We ran revPBE+D3(BJ) on an isolated sheet of InGaS₂ [R3m] (1 layer thick) (remark: doubtful) and found that its ionization energy is 6.34 eV. We ran PBEsol on the (11-20) surface of Hg2SeTe [R3m] (9.0 Å film) and found that its mean distance to the nearest neighbour is 2.650 Å, its distance between the film's outermost nuclei is 7.508 Å and its shortest distance between two atoms is 2.603 Å.